Computed values

DFT (PBEsol) gives Pt2Si (space group P-62m) (uniaxial strain ∥ [0001]: +1.2%) a mean density of states in a window of roughly ±0.2 eV centred on E_F of 0.210 states/eV per atom.

DFT (PBE) gives BaFeCoAs2 (space group I-4m2) (biaxially strained by +2.4% in the (100) plane) a mean density of states in a window of roughly ±0.2 eV centred on E_F of 0.589 states/eV per atom, a strain energy E_s of 10.23 meV/atom and an average in-plane stress (σ_xx + σ_yy)/2 (tensile > 0) of 3.372 GPa.

DFT-LDA gives LiBiNb2O6 (space group P4/mmm) a mean density of states in a window of roughly ±0.2 eV centred on E_F of 0.414 states/eV per atom.

DFT (PBEsol) predicts that BaSb2 (space group P21/m) (uniaxial strain ∥ [001]: -2.4%) (remark: doubtful) has a mean density of states in a window of roughly ±0.2 eV centred on E_F of 0.120 states/eV per atom.

WC predicts that Mn2PtPd5 (space group P4/mmm) has a mean density of states in a window of roughly ±0.2 eV centred on E_F of 1.073 states/eV per atom, a spin polarization near the Fermi level of 9.62 % and a maximum site-projected spin moment of 3.843 μ_B.

r2SCAN meta-GGA gives Ba2TiMnSb4 (space group I-4m2) (+2.25% shear strain between [110] and [001]) (remark: doubtful) a mean density of states in a window of roughly ±0.2 eV centred on E_F of 0.459 states/eV per atom, a spin polarization near the Fermi level of -85.03 % and a maximum site-projected spin moment of 3.986 μ_B.

DFT (PBE) gives Ta2TiC3 (space group Immm) (-1% biaxial strain in the (010) plane) a mean density of states in a window of roughly ±0.2 eV centred on E_F of 0.304 states/eV per atom, a strain energy E_s of 5.233 meV/atom and an average in-plane stress (σ_xx + σ_yy)/2 (tensile > 0) of -7.890 GPa.

DFT (PBEsol) predicts that C49 TiSi2 (space group Cmcm) (-2% uniaxial strain along [010]) has a mean density of states in a window of roughly ±0.2 eV centred on E_F of 0.273 states/eV per atom.